ordered Hf0.5Zr0.5O2 (P-4m2), under uniaxial strain of +1.6% in the [110] direction
functional: PBEsol
remark: doubtful
static dielectric constant: 73.9
measured: Hf0.5Zr0.5O2 (alloy, Pca21): static permittivity = 36 (10 nm film, 1 kHz, zero bias, oxygen-rich (10 s ozone dose), ferroelectric, small-signal capacitance)

InNaS2 (Pna2_1)
functional: PBEsol
static dielectric constant: 7.5